{"compound": "SiSn", "space_group": "P6_3/mmc, #194", "method": "r2SCAN", "density of states within about 0.2 eV of the Fermi level [states/eV per atom]": 0.476, "mean Fermi velocity [10⁵ m/s]": 10.89, "shear modulus (Hill average) [GPa]": 26.51, "Young's modulus (Hill average) [GPa]": 70.36, "elastic constant C11 [GPa]": 92.56, "elastic constant C12 [GPa]": 41.84}
{"compound": "Sn3CGe2", "space_group": "I-4m2", "system": "+1.5% biaxial strain in the (001) plane", "method": "r²SCAN+rVV10", "density of states within about 0.2 eV of the Fermi level [states/eV per atom]": 0.138}